{"compound": "Al3Ir4Mg", "space_group": "Im-3m", "method": "PBEsol", "net magnetic moment μ [Bohr magnetons per atom]": 0.00}